First-principles data

NiBi2 [C2/m], at 1 GPa by LDA -> D(E) averaged from about 0.2 eV below to about 0.2 eV above E$_{F}$ 0.465 states/eV per atom